Simulation summary

Calculations on an O atom (bonded to 2 Ga and 1 Zn at 1.84 to 2.03 Å) in amorphous InGaZnO4 (defect-free, quenched sample 8) with r²SCAN (remark: such values missed their lab check; a learned potential made the glass) yield a C_Q (e²qQ/h) of ¹⁷O of -3.44 MHz and an asymmetry parameter η of the electric field gradient tensor of 0.71.